DFT (LDA) predicts that monoclinic C5H8Cl8Nb2O5 (space group P2_1/c) has a calculated minimum direct band gap of 2.318 eV. DFT-HSE06 predicts that CoCu11 (space group C2/m) (+4.5% biaxial strain in the (010) plane) has a calculated band gap of 0.0 eV. DFT (LDA) predicts that orthorhombic Zr3AlN (space group Cmcm) (ε_[010] = +2%, uniaxial) has a mean density of states in a window of roughly ±0.2 eV centred on E_F of 0.660 states/eV per atom, a strain energy of 3.400 meV/atom and an applied uniaxial stress (σ > 0 for tension) of 3.021 GPa. SevenNet-0 (machine-learned potential) gives Y2LaScS6 (space group C2/m) a wavenumber of the lowest-lying optical phonon at the Brillouin zone centre (negative if imaginary) of 60.04 1/cm. DFT-r2SCAN predicts that tetragonal MnFe4Co2Pd (space group I4/mmm) has a bulk elastic modulus of 163 GPa. CAM-B3LYP gives LiCdI3 (space group C2/m) (+1.6% uniaxial strain along [100]) a calculated minimum direct band gap of 6.781 eV. DFT-r2SCAN gives tetragonal Ni5Pt3 (space group I-4m2) a ρ of 14.54 g/cm^3, an average nearest-neighbor distance of 2.567 angstrom, a unit-cell edge length a of 3.671 angstrom, a length of lattice vector c of 14.89 angstrom and a mean distance between the nickel site and the 12 closest atoms of 2.601 angstrom. DFT-r2SCAN predicts that Zr8SiC3 (space group R-3m) has a ρ of 5.791 g/cm^3, an average nearest-neighbor distance of 2.324 angstrom, a unit-cell edge length a of 6.740 angstrom, a length of lattice vector c of 17.36 angstrom and an average distance from the Zr site to the atoms in its nearest-neighbour shell of 2.311 angstrom. DFT-r2SCAN gives orthorhombic Hf3ZnO (space group Cmcm) a formation energy per atom of -1.2 eV per atom. HSE06+D3(BJ) predicts that monoclinic C14H8O2 (space group P2_1/c) has a calculated band gap of 3.6 eV. rev-vdW-DF2 predicts that monoclinic Ca2LaInS4 (space group P2/m) has a cell volume per atom of 25 Å3/atom. DFT-r2SCAN predicts that monoclinic RbKTe5 (space group Cm) has a wavenumber of the lowest-lying optical phonon at the Brillouin zone centre (negative if imaginary) of 46.32 1/cm.